Crystal & Symmetry & Case & Method & Volume [Å^3/atom] \\
\hline
RbNa$_{5}$P$_{2}$ & P3m1 & - & DFT (LDA) & 25 \\
Ag$_{2}$HgGeS$_{3}$Te & Cm & biaxially strained by -1.5% in the (001) plane & r2SCAN0 & 25 \\
TiNbMo$_{4}$ & F$\bar{4}$3m & - & SevenNet-0 (machine-learned potential) & 17 \\
Ca$_{8}$SnGeP$_{2}$ & I4/mmm & - & DFT-HSE06 & 30 \\